Computed values

orthorhombic ZnIr6Ti5(0 0 1) surface (Immm), 18.5 Å thick
functional: r²SCAN
WF: 4.62 eV

hexagonal Zn2CuPdBa4(11-20) surface (P-6m2), 11.2 Å thick
functional: HSE
WF: 2.52 eV